We ran rev-vdW-DF2 on Al(CH₃CH(CH₂)CH₃)3F adsorbed on the Al-terminated RuAl(100) surface (remark: this method missed its lab check) and found that its formation energy (against Al(s), CH4(g), HF(g) and H2(g)) is 3.73 eV. We ran HSE06 on r2SCAN geometries on GaN (P63mc) with O on 2.78% of the N sites (1.2×10²¹ cm⁻³) (periodic array of neutral dopants, at the undoped r2SCAN lattice, no spin-orbit coupling) (remark: this method missed its lab check) and found that its Fermi level above the valence band edge is 4.272 eV, its rise of the absorption edge is 1.273 eV, its optical effective mass of the electrons is 0.440 m_e and its unscreened plasma energy is 1.96 eV. When Se_{O} in α-quartz SiO₂ (total spin moment of 1 μB in the -1 charge state and 0 μB in the -2 charge state, with a metastable structure in the -2 charge state) is calculated with r2SCAN (remark: one charge is never the lowest (negative U); it has rearranged away from the named sites; one charge would lose its carrier to a band; such energies were too low in their lab check), the vertical photoionization energy (electron release from charge -2) is 3.15 eV and the vertical emission energy if radiative (hole capture at charge -2) is 3.46 eV. When O on P's site in zinc-blende InP (F-43m) (net spin 0 μB at charge +1 and 1 μB at charge 0) is calculated with HSE06 (remark: such values missed their lab check), the emission width at 0 K (hole capture at charge 0) is 0.13 eV. When a C vacancy near the interface of SiO2 on the polar faces of 4H-SiC (3.8 Å into the 4H-SiC from interface 1, the Si face, (0001), of 4H-SiC against SiO2, at a site bonded to 4 Si) is calculated with HSE06 (remark: one site in one model; this method missed its lab check), the transition level above valence band of 4H-SiC (-1/-2) is 2.63 eV, the transition level below conduction band of 4H-SiC (-1/-2) is 0.51 eV, the transition level above valence band of amorphous SiO2 (-1/-2) is 4.75 eV and the transition level below conduction band of amorphous SiO2 (-1/-2) is 2.72 eV. We ran ωB97M-V//PBE0-D3(BJ) on the gas-phase reaction InBr3 → InBr2 + Br (remark: not checked against measurements) and found that its bond dissociation enthalpy at 298 K is 300.7 kJ/mol, its Gibbs energy of reaction at 298 K and 1 bar is 258 kJ/mol, its Gibbs energy of reaction at 500 K and 1 bar is 228 kJ/mol and its Gibbs energy of reaction at 700 K and 1 bar is 197 kJ/mol. We ran HSE06 on an O vacancy with added 2 H near the interface of amorphous SiO2 on amorphous InGaZnO4 (model 2) (0.4 Å into the amorphous SiO2 from interface 1) (remark: one site in one model; shallow levels aren't counted; the passivant doesn't stay bonded at the defect; includes a wider rearrangement of the stack; its depth differs with its charge) and found that its stable charge with the Fermi level at the VBM of amorphous InGaZnO4 is 4 e and its stable charge with the Fermi level at the CBM of amorphous InGaZnO4 is 2 e. We ran r2SCAN on O_{Si} in c-Si (charge -1, C2v symmetry, local vibrational mode: the 2nd highest of 2, mostly of atoms other than the defect's O) and found that its share of the mode's kinetic energy (on a Si 1.68 Å from the defect's O, the higher in share of 2 such) is 0.42, its share of the mode's kinetic energy (on a Si 1.68 Å from the defect's O, the lower in share of 2 such) is 0.42 and its share of the mode's kinetic energy (on the defect's O) is 0.08.